1. HfSi2C3 (Imm2), (100) surface, 6.4 Å film: r²SCAN calculated smallest direct gap 1.228 eV
2. GaCo2Nb2Sb (I-42d): HSE calculated smallest direct gap 1.257 eV
3. ordered InTe0.5Se0.5 (Cm): r²SCAN+D4 calculated smallest direct gap 1.274 eV
4. Sc2KRbAs2O (I4mm), (100) surface plane, 8.7-Å-thick slab: HSE calculated smallest direct gap 0.671 eV
5. CuGaOS (P21/c): HSEsol calculated smallest direct gap 1.091 eV
6. Hf2CN4 (P-3m1), (10-11) surface, 11.3 Å film: HISS+SOC calculated smallest direct gap 4.497 eV
7. TlAuS2 (P4/mbm), (100) surface plane, 3.7-Å-thick slab: HSE calculated smallest direct gap 1.522 eV
8. lanthanum sulfofluoride (P-6m2), (11-20) surface plane, 4.1-Å-thick slab: HSE calculated smallest direct gap 2.688 eV [lab value: bulk LaSF (tetragonal, PbFCl type, P4/nmm): optical gap 3.0 eV (diffuse reflectance)]
9. AgScSrSSe2 (Cmcm), (110) surface plane, 3.8-Å-thick slab: HISS calculated smallest direct gap 2.289 eV
10. GaAl4P4As (Cm), (010) surface, 7.8 Å film: HSE calculated smallest direct gap 2.251 eV
11. SnAlBaH, slab cut parallel to the (11-20) plane, around 11 Å in thickness, indices relative to the ordered structure's axes, outermost H exchanged for F: WC calculated smallest direct gap 0.527 eV
12. SnInBr3 (R3c), (11-20) surface plane, 8.0-Å-thick slab: HISS calculated smallest direct gap 3.189 eV